Computed values

Task: estimate the r2SCAN result for La₄NiRh₂ (Fdd2).
Answer: Rh 4d orbital occupancy per atom 8.4 and normalized first moment of the occupied Rh 4d projected density of states about EF -2.68 eV

Q: What does r2SCAN+rVV10 give for Cs₃Nd₂SmS₆ (C2/m)?
A: The Cs 5p orbital occupancy per atom is 6.0, the VBM-referenced center of mass of the occupied Cs 5p partial DOS is -7.79 eV, the Nd 5d orbital occupancy per atom is 1.8, the Sm 5d orbital occupancy per atom is 1.8, the S 3p orbital occupancy per atom is 4.9 and the VBM-referenced center of mass of the occupied S 3p partial DOS is -1.20 eV.